First-principles data

Compound, Symmetry, Theory, Real relative permittivity (n² − k²) at 633 nm, "Optical dielectric constant (imaginary part, 633 nm)"
Ba4Ni3C5, C2/m, DFT (r2SCAN), 4.6, 9.8